DFT results

Compound, Symmetry, Case, experiment, Method, Remark, Formation energy [eV]
Ir3Al, Pm-3m, "neutral Ir-on-Al antisite, 32-atom cell, Ir-rich", -, DFT (LDA), doubtful: it includes the strain energy of another functional's geometry, -0.6
ordered Ga₀.₅Al₁.₅O₃, "R3, no. 146", "V_Ga⁰, 40-atom cell, chemical potentials of the pure elements", -, revTPSS, doubtful: it includes the strain energy of another functional's geometry, 8.9
SnSi5C6, C2, "neutral C-on-Si antisite (site 1 of 3), 36-atom cell, from the pure elements", -, r2SCAN+rVV10, doubtful: it includes the strain energy of another functional's geometry, 4.4
hcp Al, "P6₃/mmc, no. 194", "V_Al⁰, 36-atom cell, chemical potentials of the pure elements", "Al (fcc, Fm-3m): vacancy formation energy = 0.68 eV (muon trapping)", DFT-PBEsol, -, 0.8
Au5Cd8, I-43m, "neutral Au vacancy (12-fold site), 26-atom cell, Cd-rich", -, DFT-r2SCAN, doubtful, 0.0
Zr6CN5, P2/m, "neutral Zr vacancy (site 1 of 4), 24-atom cell, from the pure elements", -, SevenNet-l3i5 (machine-learned potential), -, 3.3
ordered AlTa₀.₅Nb₀.₅O₄, "Pnc2, no. 30", "V_Ta⁰, 48-atom cell, chemical potentials of the pure elements", -, r2SCAN+D3(BJ), doubtful: it includes the strain energy of another functional's geometry, 18.5
LiInTe2, P3m1, "neutral In-on-Te antisite (next to 3 In and 1 Li), 36-atom cell, from the pure elements", -, DFT-PBEsol, -, 1.7
SnTe₂, "I4₁/amd, no. 141", "V_Te⁰, 24-atom supercell, Te-rich conditions", -, r2SCAN+rVV10, doubtful: it includes the strain energy of another functional's geometry, 0.5
ilmenite-type MgSnO3, R-3, "neutral Mg-on-Sn antisite, 40-atom cell, from the pure elements", -, DFT-PBEsol, doubtful, 2.5
ordered In₀.₅Al₀.₅BP₂, "R3m, no. 160", "V_In⁰, 32-atom cell, chemical potentials of the pure elements", -, DFT-r2SCAN, -, 0.3
LuSi2TaO8, I-4, "neutral Si vacancy (site 1 of 2), 24-atom cell, from the pure elements", -, SevenNet-0 (machine-learned potential), -, 12.7
Pt3Al, I4/mcm, "neutral Al vacancy, 32-atom cell, Pt-rich", -, DFT-r2SCAN, -, 0.9
HfTaCN, "R3m, no. 160", "C_N⁰, 28-atom cell, chemical potentials of the pure elements", -, DFT-PBE, doubtful: it includes the strain energy of another functional's geometry, 1.3
TiW₂B₆, "R3̄m, no. 166", "Hᵢ⁰, 36-atom cell, chemical potentials of the pure elements", -, DFT-PBE, -, 2.4
zircon-type LuPO4, -, "neutral phosphorus antisite on the lutetium site, 36-atom cell, μi = μi(pure element)", -, DFT-PBE, doubtful: it includes the strain energy of another functional's geometry, 9.2